Task: estimate the LDA on r2SCAN+rVV10 geometries result for a freestanding (111)-oriented HfO2 thin film 6 cation layers thick, cut from the ferroelectric orthorhombic Pca2_1 phase (P ∥ c, 1 × (OH⁻ at +P, H⁺ at −P), 2 La_Hf + 1 V_O per 45 Å² cell, dopants in the −P surface cation layer) (remark: not checked against measurements; includes a lasting rearrangement of the host).
Answer: solution energy (hexagonal La2O3 consumed, monoclinic HfO2 formed) -0.778 eV per La

Q: What does LDA on r2SCAN+rVV10 geometries give for a free-standing (101) film of 6 cation layers cut from tetragonal (P42/nmc) Hf0.5Zr0.5O2 (indexed on a 3.6 × 3.6 × 5.2 Å cell, Hf and Zr in alternate planes, bare, doped with 1 La for Hf and 1 F for O per 45 Å² cell, dopants in the middle layers) (remark: not checked against measurements; the doped film is only metastable)?
A: The La solution energy with hexagonal La2O3 and HF as sources and monoclinic HfO2 and H2O as sinks is -0.917 eV per La and the size of the change in the vacuum-level discontinuity caused by doping is 0.18 eV.